1. TiMoPtAl (space group Pmmm, orthorhombic): DFT-r2SCAN calculated band gap 0.00 eV
2. B3As2Sb (space group I-4m2, tetragonal), -2% (001) biaxial strain: DFT-HSE06 calculated band gap 1.26 eV
3. rocksalt InAs, (001) in-plane biaxial strain of +2%, no out-of-plane cell relaxation: r2SCAN+SOC calculated band gap 0.00 eV [experimental value: unstrained InAs (phase not stated): band gap 0.36 eV (300 K, thermal band gap)]
4. Mg2ZnO3 (space group P4/nmm), +3% uniaxial strain along [100], other dimensions held: DFT-r2SCAN calculated band gap 2.86 eV
5. TaNi6Cu (space group P-6m2, hexagonal): SCAN+rVV10 calculated band gap 0.00 eV
6. Li2PbGeS3Se (space group Cm, monoclinic), (010) in-plane biaxial strain of +2%, no out-of-plane cell relaxation: DFT-HSE06 calculated band gap 2.76 eV
7. CuCoPd2As2 (space group P-4m2, tetragonal): HISS (remark: doubtful: the cell isn't fully relaxed) calculated band gap 0.00 eV
8. Li2HfF6 (space group P-31m, trigonal): r2SCAN-L calculated band gap 7.77 eV
9. Ti2CSi MAX phase, +1% (0001) biaxial strain: HISS calculated band gap 0.00 eV
10. V3Mo3Sn2 (space group R32, rhombohedral), lattice fixed to that of V3Mo3Ge2: DFT-PBEsol calculated band gap 0.00 eV
11. BaLaAl2Ge2 (space group P-3m1, trigonal): DFT-HSE06 calculated band gap 0.00 eV
12. ordered Cd0.4Zn0.6Se0.8Te0.2 (space group Imm2, orthorhombic), lattice fixed to that of Mg2Zn3Se4Te: DFT-HSE06 calculated band gap 1.63 eV